Simulation summary

Task: estimate the DFT (r2SCAN) result for crystalline GaAlAs2 (P-4m2) with 6.8×10²⁰ cm⁻³ of Si impurities at 6.25% Ga-site occupancy (ordered alloy, periodically repeated neutral dopants, lattice constants fixed at the undoped r2SCAN values) (remark: not checked against measurements; rough, as the carriers share unlike valleys).
Answer: mean linear lattice strain if the cell were freed 0.006 %, lattice strain along c if the cell were freed -0.017 %, lattice strain perpendicular to c if the cell were freed 0.017 %, linear lattice strain per dopant density 0.08 Å³ and calculated change in the band gap from the dopants' lattice strain alone 0.000 eV

Q: What does DFT (r2SCAN) give for heavily doped β-Ga2O3 (C2/m) in which Y occupies 1.67% of the Ga positions (N_Y = 6.3×10²⁰ cm⁻³) (neutral dopants in a periodic cell, adjacent to 6 O, pure-host r2SCAN lattice) (remark: not checked against measurements)?
A: The mean linear lattice strain if the cell were freed is 0.271 %, the lattice strain along a if the cell were freed is 0.319 %, the lattice strain along b if the cell were freed is 0.347 %, the lattice strain normal to a and b if the cell were freed is 0.146 %, the linear lattice strain per dopant density is 4.27 Å³ and the calculated change in the band gap from the dopants' lattice strain alone is -0.064 eV.